Crystal	Symmetry	System	Functional	Remark	Volume per atom [Å^3/atom]
F2 Fe1 O2 Sr2	No. 139	-	MACE-MPA-0 (machine-learned potential)	-	15.6
Bi2 K1 Mg4 Sb1	No. 123	uniaxially strained by +0.8% along [001]	WC	-	31.3
Ge1 Si3 V1 W1	No. 8	-	DFT (PBEsol)	-	13.4
L21 VRu<sub>2</sub>Si	-	10 GPa	LAK	not the ground state	12.8
C1 Si1 Ti2	No. 123	uniaxially strained by +1% along [100]	SevenNet-l3i5 (machine-learned potential)	-	13.7
Al1 As1 Ga1 In2 Sb3	No. 1	-	DFT (r2SCAN)	-	30.2
Pb5 Sn1 Te6	No. 12	(100) plane strained biaxially by +2.25%	HISS	-	34.7
Ga1 Ge1 Sb2	No. 166	-	hybrid DFT (HSE06)	-	23.7